First-principles data

We ran r2SCAN+rVV10 on SrPtH4 (Immm) and found that its largest acousto-optic figure of merit for longitudinal sound is 61.80 10⁻¹⁵ s³/kg, its largest Brillouin figure n⁷p²/ρv is 516.6 10⁻⁹ m² s/kg, its change of the mean refractive index with pressure is 20.27 10⁻³ per GPa and its largest stress-optic coefficient is 29.01 per TPa. We ran DFT-r2SCAN on Ca3Ni2Ga3 (Cmcm) and found that its shear modulus is 25 GPa and its Young's modulus is 64 GPa. When MgZnGe3Te5 (R3m) is calculated with r2SCAN+rVV10, the net magnetic moment is 0.00 μB per atom. We ran DFT-r2SCAN on ZrIBr (Cm) and found that its volume is 29.6 Å³ per atom.